## Rb2Ca(TeO3)2 (space group R-3m)
r²SCAN results
maximum eigenvalue of the hole effective-mass tensor: 7.38 m₀
vertical energy spacing from the valence band edge to the next band below: 0.23 eV
minimum energy separation to the next conduction band for states near the CBM: 0.39 eV
closest approach in energy of the top valence band to the next lower band around the VBM: 0.10 eV
energy separation between the CBM and the opposite-spin conduction band edge: 0.00 eV
energy separation between the VBM and the opposite-spin valence band edge: 0.00 eV

## rhombohedral H₂NbP₂Sc₂ (space group R3̄m, no. 166)
a learned potential, which relaxed it where DFT didn't results
MLIP equilibrium volume V0: 13.60 Å³/atom
formation energy (MLIP relaxation, no DFT): -0.979 eV/atom
ΔE_hull from MLFF-only structural relaxation: 111 meV per atom